Calculated properties

According to r²SCAN, Cu4 Sb4 Sr3 in Immm has a Sr 4d partial density of states at the Fermi level per eV per Sr atom of 0.11, a Cu 3d partial density of states at the Fermi level per eV per Cu atom of 0.061, a Sb 5s partial density of states at the Fermi level per eV per Sb atom of 0.011 and a Sb 5p partial density of states at the Fermi level per eV per Sb atom of 0.21.
At the r²SCAN level, Au1 Ca5 Rh2 in I4/mcm shows a Ca 3d partial density of states at the Fermi level per eV per Ca atom of 0.34, a Rh 4d partial density of states at the Fermi level per eV per Rh atom of 0.42 and an Au 5d partial density of states at the Fermi level per eV per Au atom of 0.029.
At the r²SCAN level, Ag2 Cs3 F9 In1 in P-3m1 shows an Ag 4d partial density of states at the Fermi level per eV per Ag atom of 0.83, an In 5s partial density of states at the Fermi level per eV per In atom of 0.010, an In 5p partial density of states at the Fermi level per eV per In atom of 0.011 and a F 2p partial density of states at the Fermi level per eV per F atom of 0.11.
At the r²SCAN level, Ca6PdPt2 in Immm shows a Ca 3d partial density of states at the Fermi level per eV per Ca atom of 0.19, a Pd 4d partial density of states at the Fermi level per eV per Pd atom of 0.028 and a Pt 5d partial density of states at the Fermi level per eV per Pt atom of 0.039.
At the r²SCAN level, As4 Ni1 Pd3 Ti1 Zr2 in Pm shows a Zr 4d partial density of states at the Fermi level per eV per Zr atom of 0.21, a Ti 3d partial density of states at the Fermi level per eV per Ti atom of 0.37, a Ni 3d partial density of states at the Fermi level per eV per Ni atom of 0.15, a Pd 4d partial density of states at the Fermi level per eV per Pd atom of 0.080, an As 4s partial density of states at the Fermi level per eV per As atom of 0.004 and an As 4p partial density of states at the Fermi level per eV per As atom of 0.072.
According to r²SCAN, Ag1 Pt3 Si4 Y2 in P-4m2 has an Y 4d partial density of states at the Fermi level per eV per Y atom of 0.55, a Pt 5d partial density of states at the Fermi level per eV per Pt atom of 0.21, an Ag 4d partial density of states at the Fermi level per eV per Ag atom of 0.089 and a Si 3p partial density of states at the Fermi level per eV per Si atom of 0.30.
According to r2SCAN+rVV10, Br1 I1 Pu1 in C2/m has a Pu 6d partial density of states at the Fermi level per eV per Pu atom of 0.044, a Pu 5f partial density of states at the Fermi level per eV per Pu atom of 1.68, an I 5p partial density of states at the Fermi level per eV per I atom of 0.047 and a Br 4p partial density of states at the Fermi level per eV per Br atom of 0.034.
According to r²SCAN, Al1 Ba2 Pd1 Zn6 in R-3m has a Ba 5d partial density of states at the Fermi level per eV per Ba atom of 0.86, a Pd 4d partial density of states at the Fermi level per eV per Pd atom of 0.18, a Zn 3d partial density of states at the Fermi level per eV per Zn atom of 0.008 and an Al 3p partial density of states at the Fermi level per eV per Al atom of 0.52.
According to r²SCAN, O1 P3 S4 Y8 in R-3m has an Y 4d partial density of states at the Fermi level per eV per Y atom of 0.54, a P 3p partial density of states at the Fermi level per eV per P atom of 0.070, an O 2p partial density of states at the Fermi level per eV per O atom of 0.060 and a S 3p partial density of states at the Fermi level per eV per S atom of 0.071.
According to r2SCAN+rVV10, Se4 Sn3 Sr1 in Cmmm has a Sr 4d partial density of states at the Fermi level per eV per Sr atom of 0.00, a Sn 5s partial density of states at the Fermi level per eV per Sn atom of 0.001, a Sn 5p partial density of states at the Fermi level per eV per Sn atom of 0.003 and a Se 4p partial density of states at the Fermi level per eV per Se atom of 0.001.
According to r²SCAN, Ti2RhAu in P4/mmm has a Ti 3d partial density of states at the Fermi level per eV per Ti atom of 0.96, a Rh 4d partial density of states at the Fermi level per eV per Rh atom of 0.38 and an Au 5d partial density of states at the Fermi level per eV per Au atom of 0.14.
According to r²SCAN, Mn1 Sc1 Zn17 in R3m has a Sc 3d partial density of states at the Fermi level per eV per Sc atom of 0.92, a Mn 3d partial density of states at the Fermi level per eV per Mn atom of 0.50 and a Zn 3d partial density of states at the Fermi level per eV per Zn atom of 0.006.
According to r²SCAN, Nb5 Ti1 in Cmmm has a Ti 3d partial density of states at the Fermi level per eV per Ti atom of 1.72 and a Nb 4d partial density of states at the Fermi level per eV per Nb atom of 1.16.
According to r²SCAN, CaIn in Pm-3m has a Ca 3d partial density of states at the Fermi level per eV per Ca atom of 0.31, an In 5s partial density of states at the Fermi level per eV per In atom of 0.044 and an In 5p partial density of states at the Fermi level per eV per In atom of 0.47.
According to r²SCAN, Ca2 Ir3 Pd1 Si4 in P-4m2 has a Ca 3d partial density of states at the Fermi level per eV per Ca atom of 0.46, an Ir 5d partial density of states at the Fermi level per eV per Ir atom of 0.55, a Pd 4d partial density of states at the Fermi level per eV per Pd atom of 0.30 and a Si 3p partial density of states at the Fermi level per eV per Si atom of 0.46.
At the r2SCAN+U level, Ba2 Cr7 O14 in R-3m shows a Ba 5d partial density of states at the Fermi level per eV per Ba atom of 0.015, a Cr 3d partial density of states at the Fermi level per eV per Cr atom of 0.22 and an O 2p partial density of states at the Fermi level per eV per O atom of 0.086.
According to r²SCAN, Ca2PtGa6 in P-3m1 has a Ca 3d partial density of states at the Fermi level per eV per Ca atom of 0.35, a Pt 5d partial density of states at the Fermi level per eV per Pt atom of 0.36, a Ga 4s partial density of states at the Fermi level per eV per Ga atom of 0.078 and a Ga 4p partial density of states at the Fermi level per eV per Ga atom of 0.31.
At the r²SCAN level, Mg1 Pt1 Sc2 in P4/mmm shows a Sc 3d partial density of states at the Fermi level per eV per Sc atom of 0.69 and a Pt 5d partial density of states at the Fermi level per eV per Pt atom of 0.19.
At the r²SCAN level, C1 La6 Zn2 in P21/c shows a La 5d partial density of states at the Fermi level per eV per La atom of 0.82, a La 4f partial density of states at the Fermi level per eV per La atom of 0.079, a Zn 3d partial density of states at the Fermi level per eV per Zn atom of 0.011 and a C 2p partial density of states at the Fermi level per eV per C atom of 0.19.
According to r²SCAN, In1 Si2 Sr6 in Immm has a Sr 4d partial density of states at the Fermi level per eV per Sr atom of 0.52, an In 5s partial density of states at the Fermi level per eV per In atom of 0.016, an In 5p partial density of states at the Fermi level per eV per In atom of 1.03 and a Si 3p partial density of states at the Fermi level per eV per Si atom of 0.59.
At the r²SCAN level, Rh3PdGe4 in Pm shows a Rh 4d partial density of states at the Fermi level per eV per Rh atom of 0.32, a Pd 4d partial density of states at the Fermi level per eV per Pd atom of 0.10, a Ge 4s partial density of states at the Fermi level per eV per Ge atom of 0.026 and a Ge 4p partial density of states at the Fermi level per eV per Ge atom of 0.21.
At the r2SCAN+U+rVV10 level, Cl9 Cu2 Rb3 V1 in P-3m1 shows a Cu 3d partial density of states at the Fermi level per eV per Cu atom of 0.75, a V 3d partial density of states at the Fermi level per eV per V atom of 0.066 and a Cl 3p partial density of states at the Fermi level per eV per Cl atom of 0.092.
According to r²SCAN, Ga2 Mg1 in P63/mmc has a Ga 4s partial density of states at the Fermi level per eV per Ga atom of 0.083 and a Ga 4p partial density of states at the Fermi level per eV per Ga atom of 0.18.
At the r²SCAN level, Mg7Ag5In in Imm2 shows an Ag 4d partial density of states at the Fermi level per eV per Ag atom of 0.022, an In 5s partial density of states at the Fermi level per eV per In atom of 0.080 and an In 5p partial density of states at the Fermi level per eV per In atom of 0.43.